Computed values

According to DFT (r2SCAN), Pt3Hf10B17 (P-3m1) has a computed energy gap of 0.00 eV.